Simulation summary

We ran DFT (PBEsol) on KRb2TlCl6 (space group R-3) and found that its bulk modulus B is 15 GPa.

We ran r2SCAN meta-GGA on Zr$_{2}$ScAl$_{9}$ (space group No. 164) and found that its bulk modulus B is 106 GPa.

When MgAg$_{2}$SiSe$_{4}$ (space group No. 121) is calculated with HISS, the bulk modulus B is 54 GPa.

When MgHg4Se3Te2 (space group R3m) is calculated with DFT (PBEsol), the bulk modulus B is 45 GPa.

We ran PET-OMat-S (machine-learned potential) on AgGa$_{2}$AsSe$_{2}$ (space group No. 119) and found that its bulk modulus B is 52 GPa.

We ran DFT-LDA on half-Heusler LiAlGe and found that its bulk modulus B is 65 GPa.

When PdBaAs (space group No. 187) (fixed LiBaAs cell) is calculated with PET-OMAD-S (machine-learned potential), the bulk modulus B is 47 GPa.

When Y$_{2}$Co$_{3}$Ge (space group No. 166) is calculated with PET-OMat-S (machine-learned potential), the bulk modulus B is 119 GPa.

When TiMo$_{2}$ (space group No. 63) is calculated with EAM (force field), the bulk modulus B is 198 GPa.

When SrCaAgP (space group No. 216) is calculated with AM05, the bulk modulus B is 46 GPa.

We ran BEEF-vdW on KLaSi$_{2}$O$_{6}$ (space group No. 225) and found that its bulk modulus B is 205 GPa.

We ran DFT (PBEsol) on Cs$_{2}$BaMnBr$_{6}$ (space group No. 164) and found that its bulk modulus B is 9 GPa.

When Mo2Al (space group I4/mmm) is calculated with PET-MAD-S 1.6 (machine-learned potential), the bulk modulus B is 174 GPa.

We ran PET-OMAD-S (machine-learned potential) on BaMgAl$_{3}$ (space group No. 119) and found that its bulk modulus B is 45 GPa.

We ran HSE06 hybrid DFT on VWIr$_{2}$ (space group No. 65) and found that its bulk modulus B is 343 GPa.

When Cs2PbSe2O8 (space group R-3m) is calculated with DFT (PBEsol), the bulk modulus B is 33 GPa.

We ran DFT (PBEsol) on BaCaZn$_{2}$Al$_{2}$ (space group No. 164) and found that its bulk modulus B is 45 GPa.

When KNaMg$_{2}$Sn$_{4}$O$_{10}$F$_{2}$ (space group No. 12) is calculated with SevenNet-l3i5 (machine-learned potential), the bulk modulus B is 35 GPa.

When Ba$_{2}$Hg$_{3}$Ga (space group No. 25) is calculated with DFT (PBEsol), the bulk modulus B is 30 GPa.

When BaSr$_{3}$Al$_{8}$ (space group No. 156) is calculated with DFT (PBEsol), the bulk modulus B is 49 GPa.

We ran DFT (PBEsol) on Nb$_{4}$WC$_{2}$N$_{3}$ (space group No. 187) and found that its bulk modulus B is 339 GPa.

We ran PET-OMAD-S (machine-learned potential) on BiInTe2 (space group R-3m) and found that its bulk modulus B is 37 GPa.

When Mn$_{2}$RhIn (space group No. 216) is calculated with HSE06 hybrid DFT (remark: not the ground state), the bulk modulus B is 117 GPa.

We ran r2SCAN+D3(BJ) on TaV$_{2}$S$_{5}$Se (space group No. 156) (remark: doubtful) and found that its bulk modulus B is 50 GPa.